molecule of N2 occupying an interstice in an amorphous oxide of In and Zn in the atomic ratio 1:5, void-adjacent site where it sits as molecular N2 in charge state 0, one N bonded to Zn at 2.48 Å and the other to no metal, EF at the CBM, relative to N2 gas by HSE06 (relaxed in HSE06) (remark: a learned potential made the glass; not checked against measurements; without dispersion; one site in one model) -> E_f (q = 0) 2.28 eV
SiN(C(CH3)(NCH3))(CH3) adsorbed on Sc/Si-terminated ScSi(010) (axes c < a < b) by optB88-vdW//rev-vdW-DF2 (remark: the same calculation in rev-vdW-DF2 missed its lab check; the program warned about an electronic state) -> formation energy w.r.t. CH4(g) + NH3(g) + SiH4(g) + H2(g) 2.32 eV
TaF2 adsorbed on N-terminated ε-TaN(10-11) by optB88-vdW//rev-vdW-DF2 (remark: the same calculation in rev-vdW-DF2 missed its lab check) -> formation energy relative to Ta(s), HF(g) and H2(g) -3.86 eV
Al(Me-amd)Cl adsorbed on Al/Ir-terminated IrAl(110), Me-amd: N,N'-dimethylacetamidinate by optB88-vdW//rev-vdW-DF2 (remark: the same calculation in rev-vdW-DF2 missed its lab check) -> energy of formation from Al(s), CH4(g), NH3(g), HCl(g) and H2(g) -0.31 eV
SiHI adsorbed on Si-terminated NbSi2(10-12) by optB88-vdW//rev-vdW-DF2 (remark: the same calculation in rev-vdW-DF2 missed its lab check) -> E_form (ref. SiH4(g), HI(g), H2(g)) -1.62 eV
O-site N dopant in amorphous InGaZnO (In/Ga/Zn = 1/2/1), O position with first-shell Ga at 1.82, 1.85, 2.09 Å in the undefected host, EF at the CB minimum, (1/2)N2 and (1/2)O2 as energy references by HSE (remark: a learned potential made the glass; not checked against measurements, and a related check on crystals missed; a single hole may be bound too weakly; one site in one model; includes a lasting rearrangement of the glass) -> E_f (q = 0) 4.36 eV
SiH2OH* on tetragonal MoSi2(110) (Mo/Si termination) by rev-vdW-DF2 (remark: this method missed its lab check) -> E_form (ref. H2O(g), SiH4(g), H2(g)) -1.85 eV
interstitial F in amorphous In-Zn-O with an In/Zn atomic ratio of 5/1, fluoride site at q = -1, F–In bond lengths 2.11 and 2.12 Å, Fermi level at the CBM, referenced to ½F2 by r²SCAN (remark: a learned potential made the glass; not checked against measurements; one site in one model) -> E_f (q = -1) -2.94 eV
atomic O adsorbed on Ir(111) precovered with 11.6 F per nm², 1.03 nm² cell by optB88-vdW//rev-vdW-DF2 (remark: the same calculation in rev-vdW-DF2 missed its lab check on clean surfaces) -> E_form using H2O gas and H2 gas as references 0.55 eV, ΔΔE_ads vs. clean surface (positive = weaker binding) 0.15 eV
Mo(C2H5)F3 adsorbed on Mo(110) by r²SCAN+rVV10//rev-vdW-DF2 (remark: the same calculation in rev-vdW-DF2 missed its lab check) -> E_form using solid Mo and CH4, HF and H2 gases as references -2.45 eV
Ti(CH3C(CH2)CH3)(CH3)Cl2 adsorbed on Al3Ti(110) terminated by a layer of Al atoms by RPBE//rev-vdW-DF2 (remark: the same calculation in rev-vdW-DF2 missed its lab check) -> E_form using solid Ti and CH4, HCl and H2 gases as references 1.73 eV
O vacancy near the amorphous SiO2/amorphous InGaZnO4 interface (model 2), layer: amorphous InGaZnO4, distance from interface 2: 2.1 Å, bonded atoms: 1 Ga + 2 In + 1 Zn, Fermi level: VBM of a-InGaZnO4, reference: O2 molecules by HISS (remark: one site in one model; not converged with the cell's size; a lower structure may be missing; not checked against measurements) -> E_f (q = +2) -3.26 eV
RhCl(ads) on CN-precovered Rh(111) with a CN areal density of 2.0 × 10^14 cm⁻², supercell area of 1.01 nm² by rev-vdW-DF2 (remark: this method missed its lab check on clean surfaces) -> formation energy relative to Rh(s), HCl(g) and H2(g) -1.04 eV, ΔΔE_ads vs. clean surface (positive = weaker binding) -1.27 eV
O vacancy capturing one H in amorphous Ga-Zn-O (Ga:Zn = 1:5), averaged across sites, EF at the CBM, relative to half the O2 and half the H2 energies by HSE (remark: a learned potential made the glass; not checked against measurements) -> E_f (q = +1) 3.19 eV
AlH2(N(CH3)3) adsorption on Al/Sc-terminated Al3Sc(111) by optB88-vdW//rev-vdW-DF2 (remark: the same calculation in rev-vdW-DF2 missed its lab check) -> E_form using solid Al and CH4, NH3 and H2 gases as references 0.88 eV
O* on EtCp-precovered Ru(10-15) (1.8 EtCp/nm²), supercell area of 1.69 nm² by RPBE//rev-vdW-DF2 (remark: the same calculation in rev-vdW-DF2 missed its lab check on clean surfaces) -> E_form using H2O gas and H2 gas as references -0.51 eV
F at an interstitial site in amorphous InGaZnO4 formed by cooling at 3 K/ps, fluoride site at q = -1, F–In bond lengths 2.12 and 2.22 Å, Fermi level at the CBM, referenced to ½F2 by HSE06 (relaxed in HSE06) (remark: a learned potential made the glass; not checked against measurements; one site in one model) -> E_f (q = -1) -3.08 eV
O-site Cl dopant in amorphous InGaZnO (In/Ga/Zn = 1/3/6), at an O site originally bonded to In at 2.12 Å, Zn at 2.15 Å, In at 2.29 Å, In at 2.41 Å, Fermi level at the conduction band minimum, against ½Cl2 and ½O2 by DD-PBE0 (remark: a learned potential made the glass; not checked against measurements; one site in one model; includes a lasting rearrangement of the glass) -> E_f (q = +1) 1.12 eV
RuF2 surface species on a RuAl(100) slab with aluminum termination by RPBE//rev-vdW-DF2 (remark: the same calculation in rev-vdW-DF2 missed its lab check) -> formation energy relative to Ru(s), HF(g) and H2(g) -1.22 eV
MoNF(ads) on β-Mo2N(001) (Mo/N-term.) by r²SCAN+rVV10//rev-vdW-DF2 (remark: the same calculation in rev-vdW-DF2 missed its lab check) -> E_form using solid Mo and HF, NH3 and H2 gases as references -0.85 eV
H_i near the a-HfO2/a-Al2O3 interface, on the a-HfO2 side, 4.5 Å from interface 2, bonds: 1 O at charge +1, 2 Hf at charge -1, Fermi level at the valence band maximum of a-HfO2, chemical potential from H2 molecules by HISS (remark: one site in one model; not checked against measurements) -> E_f (q = +1) -3.57 eV
Co(0001) with adsorbed CH3CH(C)NC(CH3)O by RPBE//rev-vdW-DF2 (remark: the same calculation in rev-vdW-DF2 missed its lab check) -> formation energy w.r.t. CH4(g) + NH3(g) + H2O(g) + H2(g) 6.99 eV
O-site F dopant in amorphous InGaZnO (In/Ga/Zn = 2/1/2), parent site O, CN = 4: Ga 1.82 Å, In 2.17 Å, In 2.27 Å, In 2.31 Å, Fermi level: CBM, references: ½F2, ½O2 by HSE (remark: a learned potential made the glass; not checked against measurements; one site in one model) -> E_f (q = +1) -0.57 eV
O-site Cl dopant in amorphous InGaZnO (In/Ga/Zn = 1/4/1), O position with first-shell Ga at 1.88, 1.89, 2.00 Å in the undefected host, EF at the CB minimum, (1/2)Cl2 and (1/2)O2 as energy references by DD-PBE0 (remark: a learned potential made the glass; not checked against measurements; one site in one model; may include the glass's own relaxation; the ion has left its site, so it's more like an interstitial near a neutral vacancy; includes a lasting rearrangement of the glass) -> E_f (q = -1) 2.82 eV
TiCl2 on Al-terminated γ-TiAl(110) by optB88-vdW//rev-vdW-DF2 (remark: the same calculation in rev-vdW-DF2 missed its lab check) -> formation energy relative to Ti(s), HCl(g) and H2(g) -3.93 eV
SiHI surface species on a NiSi2(111) slab with silicon termination by r²SCAN+rVV10//rev-vdW-DF2 (remark: the same calculation in rev-vdW-DF2 missed its lab check; some starts fell apart, so it may be short-lived) -> E_form (ref. SiH4(g), HI(g), H2(g)) -1.24 eV
Pt(111) with adsorbed CH3CH2CH2C by RPBE//rev-vdW-DF2 (remark: the same calculation in rev-vdW-DF2 missed its lab check) -> E_form using CH4 gas and H2 gas as references 3.18 eV
cyclo[C(CC)CCHCHCH] adsorbed on Al/Co-terminated CoAl(110) by rev-vdW-DF2 (remark: this method missed its lab check) -> E_form using CH4 gas and H2 gas as references 8.62 eV
interstitial F in amorphous In-Zn-O with an In/Zn atomic ratio of 1/1, site of a three-coordinate fluoride anion at charge -1, F bound to two Zn atoms at 2.04 and 2.11 Å and one In at 2.10 Å, Fermi energy at the conduction band edge, with respect to ½F2 by DD-PBE0 (remark: a learned potential made the glass; not checked against measurements; one site in one model) -> E_f (q = -1) -3.50 eV
SiFI surface species on a CoSi2(111) slab with silicon termination by rev-vdW-DF2 (remark: this method missed its lab check) -> formation energy w.r.t. HF(g) + SiH4(g) + HI(g) + H2(g) -2.76 eV
CHOH* on Al/Rh-terminated RhAl(110) by r²SCAN+rVV10//rev-vdW-DF2 (remark: the same calculation in rev-vdW-DF2 missed its lab check) -> E_form (ref. CH4(g), H2O(g), H2(g)) 1.74 eV
one added water molecule (whole or as two hydroxyls) in amorphous Ga2O3, at a site beside a void where it rests at charge 0 as two hydroxyls, with O bonded to Ga at 1.93 Å, Ga at 2.07 Å, Ga at 2.23 Å, and O bonded to Ga at 1.98 Å, Ga at 2.05 Å, Fermi level at the conduction band minimum, against water vapour by DD-PBE0 (remark: a learned potential made the glass; not checked against measurements, and a related check on crystals missed; without dispersion; one site in one model) -> E_f (q = 0) -0.74 eV